DFT results

When monoclinic ordered Si<sub>0.5</sub>Ge<sub>0.3</sub>Sn<sub>0.2</sub> (Cm) is calculated with HSE06@PBE, the calculated band gap is 0.61 eV.